compound, system, theory, remark, harmonic wavenumber (intensity-weighted mean) [cm-1]
amorphous SiO2 with 4.1 OH/nm², "band of the Si-O stretch of O bonded to Hf and Si (the lower in wavenumber of 2 such; 3 modes per cell) at the reacting site after the step O-H* + (O)2Hf(NEtMe)2* → (O)3Hf(NEtMe)* + HNEtMe (earlier: Hf(NEtMe)4 binds at O-H and loses NEtMe as HNEtMe, then the grafted group loses NEtMe as HNEtMe to another O-H), 1.5 nm² per periodic cell", GGA-PBEsol, "such values missed their lab check in r2SCAN+rVV10; one small patch, and a learned potential made the glass; the product may have lower forms", 932